Computed values

HSE06@PBE predicts that a (110) surface slab of CdTe (about 9 Å thick, with Se for the outermost Te) has a conduction band minimum below the vacuum level of 4.21 eV.
PW91 predicts that LiAg(10-10) surface (P6_3/mmc, No. 194) (12.7 Å film) has a surface energy per unit area of 0.76 J m-2.